Computed values

AlN, complex of a substitutional oxygen impurity at the nitrogen site and a substitutional magnesium impurity at the aluminum site, charge +1, spin 1/2, about Cs symmetry, nucleus: N with 4 Al at 1.88 to 1.90 Å, 2.92 Å from the atom with the most spin by HSE → smallest-magnitude principal value of the ¹⁴N hyperfine tensor -1.14 MHz, ¹⁴N A-tensor eigenvalue of intermediate magnitude -1.17 MHz, principal ¹⁴N hyperfine coupling constant of largest magnitude 8.82 MHz, core polarisation term of the ¹⁴N isotropic HFCC -3.22 MHz
beta-Si3N4, substitutional mercury impurity at the silicon site, charge -1, spin 1/2, about Cs symmetry, nucleus: N with 2 Si at 1.65 to 1.66 Å and 1 Hg at 2.07 Å, 3.39 Å from the atom with the most spin, mean of 2 alike by HSE → smallest-magnitude principal value of the ¹⁴N hyperfine tensor -0.53 MHz, ¹⁴N A-tensor eigenvalue of intermediate magnitude -0.80 MHz, principal ¹⁴N hyperfine coupling constant of largest magnitude 8.98 MHz, core polarisation term of the ¹⁴N isotropic HFCC -2.88 MHz
hexagonal BN, complex of a substitutional carbon impurity at the boron site and a substitutional carbon impurity at the boron site, at the measured lattice, charge +1, spin 1/2, about C2v symmetry, nucleus: N with 1 C at 1.39 Å and 2 B at 1.47 to 1.48 Å, 1.39 Å from the atom with the most spin, mean of 2 alike by HSE → smallest-magnitude principal value of the ¹⁴N hyperfine tensor 0.21 MHz, ¹⁴N A-tensor eigenvalue of intermediate magnitude -5.18 MHz, principal ¹⁴N hyperfine coupling constant of largest magnitude -5.27 MHz, core polarisation term of the ¹⁴N isotropic HFCC -1.04 MHz
GaN, substitutional cadmium impurity at the gallium site, charge 0, spin 1/2, about Cs symmetry, nucleus: N with 3 Ga at 1.94 to 1.95 Å and 1 Cd at 2.26 Å, with the most spin by HSE → smallest-magnitude principal value of the ¹⁴N hyperfine tensor -6.31 MHz, ¹⁴N A-tensor eigenvalue of intermediate magnitude -6.35 MHz, principal ¹⁴N hyperfine coupling constant of largest magnitude 74.6 MHz, core polarisation term of the ¹⁴N isotropic HFCC -27.6 MHz